{"compound": "monoclinic TiHf5N6", "space_group": "P2/m, monoclinic", "system": "chlorine dopant on a nitrogen site (site 4 of 4), substituted fraction x = 1/12", "method": "r2SCAN+SOC", "density of states within about 0.4 eV of the Fermi energy [states/eV per atom]": 0.326}
{"compound": "hexagonal Co3La3Sb", "space_group": "P6_3/m, hexagonal", "system": "lead dopant on an antimony site, substituted fraction x = 1/4", "method": "DFT-HSE06", "remark": "doubtful: the cells may be in different spin or electronic states, so their differences needn't come from the stated change", "density of states within about 0.4 eV of the Fermi energy [states/eV per atom]": 0.581, "spin polarisation near the Fermi level [%]": -7.61, "total magnetic moment per cell [μ_B]": 16.77, "largest local magnetic moment (spin contribution) [μ_B]": 2.100}
{"compound": "hexagonal Cu2Hf", "space_group": "P6/mmm, hexagonal", "system": "(11-20) slab, 12.7 Å thick film", "method": "DFT-PBEsol", "surface energy per unit area [J m⁻²]": 2.2}
{"compound": "tetragonal Sn3Ru4Sc", "space_group": "I4/mmm, tetragonal", "method": "PET-OMat-S (machine-learned potential)", "remark": "without LO-TO splitting", "top zone-centre optical mode [cm-1]": 272}
{"compound": "tetragonal PdRb3F5", "space_group": "P4/mbm, tetragonal", "system": "chlorine dopant on a fluorine site (next to 4 Rb), substituted fraction x = 1/20", "method": "SevenNet-0+D3(BJ) (machine-learned potential)", "substitution energy [eV]": 1.5}
{"compound": "orthorhombic PtFe", "space_group": "Pmma, orthorhombic", "system": "neutral iron vacancy, Fe-rich environment, 32 atoms per supercell", "method": "DFT-PBEsol", "defect formation energy [eV]": 1.6}
{"compound": "tetragonal AuPd14Mn", "space_group": "P4/mmm, tetragonal", "system": "neutral palladium vacancy (site 2 of 5), relative to the pure elements, supercell of 32 atoms", "method": "DFT-HSE06", "remark": "doubtful: it includes the strain energy of another functional's geometry", "defect formation energy [eV]": 1.0}
{"compound": "CdMg5S6", "system": "(010)-oriented film, thickness ≈ 11 Å, indexed as {110} in the underlying cubic cell, Te substituted for the outermost S", "method": "DFT-PBEsol", "average nearest-neighbour interatomic distance [Å]": 2.573, "separation of the outermost nuclei along the surface normal [Å]": 10.46, "nearest-neighbour distance from a substitution site to the rest of the slab [Å]": 2.774}
{"compound": "orthorhombic Rh3Fe2Cr", "space_group": "Cmmm, orthorhombic", "method": "PET-OMat-S (machine-learned potential)", "heat of formation [eV per atom]": -0.1}
{"compound": "V7Cr", "space_group": "I4/mmm", "system": "(100) surface, 4.2 Å film", "method": "DFT-HSE06", "computed band-gap energy [eV]": 0.0}
{"compound": "trigonal CoCs2SeSF", "space_group": "P3m1, trigonal", "method": "DFT-r2SCAN", "formation energy referenced to the P-3m1 phases of Cs2CoS2F and Cs2CoSe2F [meV atom⁻¹]": 2.608}
{"compound": "CrGa2Sb2", "space_group": "Ibam", "system": "(010) surface, 5.8 Å film", "method": "DFT-HSE06", "remark": "doubtful", "electron work function [eV]": 4.5}
{"compound": "tetragonal TaC", "space_group": "I4/mmm, tetragonal", "system": "nitrogen dopant on a carbon site, -1.6% (001) epitaxial strain, dopant fraction 1/16", "method": "DFT-PBEsol", "density of states within about 0.4 eV of the Fermi energy [states/eV per atom]": 0.288}
{"compound": "ZrSi2", "space_group": "C2/c", "system": "W substituting for Zr, 1 in 10", "method": "optB88-vdW", "remark": "doubtful: it includes the strain energy of another functional's geometry", "substitution energy [eV]": 2.9}
{"compound": "B2 ThSb", "system": "(1 1 0) slab, 8.1 Å thick film", "method": "DFT-r2SCAN", "surface energy per unit area [J m⁻²]": 0.8}
{"compound": "MgAl2O4", "space_group": "I41/amd", "system": "Fe substituting for Mg, 1 in 4", "method": "DFT-r2SCAN", "computed highest occupied to lowest unoccupied eigenvalue gap [eV]": 0.613}
{"compound": "monoclinic ordered Zr2Se0.5S0.5", "space_group": "C2/m, monoclinic", "method": "GFN1-xTB (tight binding)", "computed band-gap energy [eV]": 0.0}
{"compound": "triclinic SnCuY3SeS6", "space_group": "P1, triclinic", "system": "middle dopant pair", "method": "DD-r2SCANH+SOC", "computed width of the largest electronic gap close to EF [eV]": 2.744, "computed highest occupied to lowest unoccupied eigenvalue gap [eV]": 2.744}
{"compound": "hexagonal Pd4LaCaGe2", "space_group": "P-6m2, hexagonal", "system": "(11-20) slab, 10.9 Å thick film", "method": "DFT-r2SCAN", "surface energy per unit area [J m⁻²]": 1.1}
{"compound": "cubic Al7Ti", "space_group": "Fm-3m, cubic", "method": "PBEsol+DMFT", "largest screened d-shell local moment in the paramagnetic phase [μ_B]": 0.260, "largest instantaneous d-electron local moment [μ_B]": 1.704}
{"compound": "ZrCl2I2", "space_group": "P2/c", "system": "neutral Cu interstitial, 30-atom cell", "method": "r2SCAN+D3(BJ)", "remark": "doubtful: the run may have ended in a false, metastable or unconverged electronic or spin state", "computed width of the largest electronic gap close to EF [eV]": 1.849}
{"compound": "M-NbYO4", "method": "MS2", "remark": "doubtful: it includes the strain energy of another functional's geometry", "heat of formation [eV per atom]": -3.4}
{"compound": "tetragonal Ga3CuAu4La2", "space_group": "P-4m2, tetragonal", "system": "palladium dopant on a gold site (site 3 of 3), 25% Pd doping", "method": "DFT-r2SCAN", "density of states within about 0.4 eV of the Fermi energy [states/eV per atom]": 0.545}
{"compound": "cubic Rh6Ti2B", "space_group": "Fm-3m, cubic", "system": "neutral oxygen at an interstitial site, cell size N_atoms = 36", "method": "DFT-PBEsol", "density of states within about 0.4 eV of the Fermi energy [states/eV per atom]": 0.568}